First-principles data

compound & case & theory & remark & log10 of the relative uptake rate on Ru(0001) versus HfO$_2$ at 150 °C & log10 of the relative uptake rate on Ru(0001) versus HfO$_2$ at 250 °C & log10 of the relative uptake rate on Ru(0001) versus HfO$_2$ at 350 °C \\
\hline
clean Ru(0001) vs. amorphous HfO$_2$ with 6.7 OH/nm² & initial uptake of tricarbonyl(trimethylenemethane)ruthenium after the inhibitor bis(dimethylamino)dimethylsilane (100 Pa; a full layer wherever it stays), precursor partial pressure 10 Pa & transition-state theory on optB88-vdW//r2SCAN+rVV10 (no better than guessing on published processes) & r2SCAN+rVV10 missed its lab check on sticking probabilities; first steps on ideal surfaces, not a film's selectivity; one patch of a glass that a learned potential made; this approach missed its lab check on selectivity; uptake on HfO2 may be too high; uptake on Ru(0001) may be too high & 8.8 & 6.9 & 5.7 \\